Simulation summary

crystal	case	method	remark	log10 of the defect's diffusivity in cm²/s (charge +1, at 100 °C)	log10 of the defect's diffusivity in cm²/s (charge +1, at 200 °C)	log10 of the defect's diffusivity in cm²/s (charge +1, at 300 °C)	log10 of the defect's diffusivity in cm²/s (charge +1, at 400 °C)
interstitial H in amorphous Sn-Zn oxide (Sn:Zn = 1:2)	154-atom sample no. 2	DD-PBE0 + transition-state theory with r²SCAN prefactors	a learned potential made the glass; the activation energy is too high, to judge by measurements on In-Ga-Zn oxides	-16.7	-13.1	-10.8	-9.3
interstitial H in a non-crystalline In-Ga-Zn mixed oxide (In:Ga:Zn = 10:1:1 by moles of metal)	averaged over samples	HSE06 + transition-state theory with r²SCAN prefactors	a learned potential made the glass; the activation energy is too high, to judge by measurements	-19.4	-15.6	-13.1	-11.3